Calculations on Cs2PdAs2 (Cmcm) with r2SCAN+rVV10 yield a rms displacement at 298 K (As, a) of 0.139 Å, a rms displacement at 298 K (As, b) of 0.156 Å and a rms displacement at 298 K (As, c) of 0.136 Å.
Calculations on MgZn7O8 (Cm) with DFT-r2SCAN yield a rms displacement at 298 K (Mg, a) of 0.085 Å, a rms displacement at 298 K (Mg, b) of 0.081 Å, a rms displacement at 298 K (Mg, c) of 0.083 Å, a rms displacement at 298 K (Zn, a) of 0.087 Å, a rms displacement at 298 K (Zn, b) of 0.086 Å and a rms displacement at 298 K (Zn, c) of 0.086 Å.
Calculations on Mo5B3 (I4/mcm) with DFT-r2SCAN yield a rms displacement at 298 K (Mo, c) of 0.052 Å, a rms displacement at 298 K (Mo, perpendicular to c) of 0.050 Å, a rms displacement at 298 K (B, c) of 0.073 Å and a rms displacement at 298 K (B, perpendicular to c) of 0.066 Å.
Calculations on ordered Mg0.5Cd0.5Se (Pmc21) with r2SCAN+rVV10 yield a rms displacement at 298 K (Se, a) of 0.127 Å, a rms displacement at 298 K (Se, b) of 0.132 Å and a rms displacement at 298 K (Se, c) of 0.131 Å.